{"compound": "Ni-site S at the NiSi₂(111)–TiN(111) coincidence interface with Si and N terminations, respectively", "system": "substitutional on Ni (2.0 Å from the interface plane, one solute per 0.88 nm²), 7:12 commensurate cells, misorientation 10.9°, TiN strains -2.8% and -2.8%", "method": "r2SCAN", "remark": "not checked against measurements; an idealized interface, with no sites tried inside the TiN", "ΔE_seg from a substitutional site in bulk NiSi₂ (negative = attractive) [eV]": -2.49}